DFT results

With vdW-DF-cx, we obtain for rock-salt tantalum carbide(110) surface [No. 225] (9.5 Å thick) a density of states N(E) averaged over approximately EF ± 0.2 eV of 0.366 states/eV per atom.
Calculations on a sheet of 1T-TiSe2 [P-3m1] (5 layers) with r2SCAN yield a density of states N(E) averaged over approximately EF ± 0.2 eV of 0.229 states/eV per atom.
Calculations on bcc gold(110) surface (11.7 Å thick) with PBEsol yield a density of states N(E) averaged over approximately EF ± 0.2 eV of 0.316 states/eV per atom.
Calculations on TiMoSi4 [No. 22] with r2SCAN yield a density of states N(E) averaged over approximately EF ± 0.2 eV of 0.313 states/eV per atom.
Calculations on a (010)-oriented slab of InSn (approx. thickness: 10 Å, orientation: {110} (parent cubic basis), substitution: Al for outermost In) with WC (remark: doubtful) yield a density of states N(E) averaged over approximately EF ± 0.2 eV of 0.474 states/eV per atom.
Calculations on MoPI [No. 186] with r2SCAN+rVV10 yield a density of states N(E) averaged over approximately EF ± 0.2 eV of 0.300 states/eV per atom.
With PBE, we obtain for L12 Ni3Fe(111) surface [No. 221] (4.1 Å thick) (remark: doubtful) a density of states N(E) averaged over approximately EF ± 0.2 eV of 1.245 states/eV per atom.
Calculations on a 2D sheet of Zr3SnS8 [No. 164] (3 layers thick) with WC (remark: doubtful) yield a density of states N(E) averaged over approximately EF ± 0.2 eV of 0.110 states/eV per atom.
With PBEsol, we obtain for Ru3Cu(11-20) surface [No. 187] (8.1 Å thick) a density of states N(E) averaged over approximately EF ± 0.2 eV of 1.190 states/eV per atom.
Calculations on a (100)-oriented slab of ordered W0.5Mo0.5Si2 (~8 Å thick ({001} of the parent tetragonal lattice), outermost Si replaced by As) with r2SCAN yield a density of states N(E) averaged over approximately EF ± 0.2 eV of 0.704 states/eV per atom.
Calculations on Pd2Au(001) surface [No. 63] (9.9 Å thick) with revPBE yield a density of states N(E) averaged over approximately EF ± 0.2 eV of 1.194 states/eV per atom.
Calculations on a (110)-oriented slab of Li2AgCd (slab thickness of about 9 Å) with PBEsol yield a density of states N(E) averaged over approximately EF ± 0.2 eV of 0.533 states/eV per atom.
With PBE, we obtain for W2Mo5 [No. 12] a density of states N(E) averaged over approximately EF ± 0.2 eV of 0.598 states/eV per atom.
Calculations on MoPt2 [No. 71] with PBEsol yield a density of states N(E) averaged over approximately EF ± 0.2 eV of 0.594 states/eV per atom and an avg. Fermi velocity vF of 5.470 10⁵ m/s.
With LDA, we obtain for beta-LiAg(110) surface [No. 221] (6.7 Å thick) a density of states N(E) averaged over approximately EF ± 0.2 eV of 0.296 states/eV per atom.
Calculations on InBP2 [No. 160] with PBEsol yield a density of states N(E) averaged over approximately EF ± 0.2 eV of 0.070 states/eV per atom.
Calculations on a (001) film of NbC (about 9 Å thick, with Hf for the outermost Nb) with PW91 yield a density of states N(E) averaged over approximately EF ± 0.2 eV of 0.277 states/eV per atom.
With PBE, we obtain for the (010) surface of TiNbAl4 [Amm2] (7.8 Å film) a density of states N(E) averaged over approximately EF ± 0.2 eV of 0.693 states/eV per atom.
Calculations on HfWN2(11-20) surface [No. 187] (8.8 Å thick) with r2SCAN yield a density of states N(E) averaged over approximately EF ± 0.2 eV of 0.465 states/eV per atom.
With rVV10, we obtain for a (010)-oriented slab of Ca2PdCd (thickness: approx. 8 Å, indexing: ordered cell, substitution: Ba for outermost Ca) (remark: doubtful) a density of states N(E) averaged over approximately EF ± 0.2 eV of 0.747 states/eV per atom.
Calculations on the (10-10) surface of L11 PtCu [R-3m] (5.5 Å film) with PBE yield a density of states N(E) averaged over approximately EF ± 0.2 eV of 0.873 states/eV per atom.
With PBEsol, we obtain for LaNi2Si [R-3m] a density of states N(E) averaged over approximately EF ± 0.2 eV of 0.715 states/eV per atom and an avg. Fermi velocity vF of 4.206 10⁵ m/s.
With LDA, we obtain for a 2D sheet of α-titanium trichloride (1L) a density of states N(E) averaged over approximately EF ± 0.2 eV of 0.830 states/eV per atom, a spin polarization around the Fermi energy of 99.17 % and a maximum atom-resolved spin moment of 0.737 Bohr magnetons.
Calculations on TiNbCN [R3m] with PBEsol yield a density of states N(E) averaged over approximately EF ± 0.2 eV of 0.349 states/eV per atom.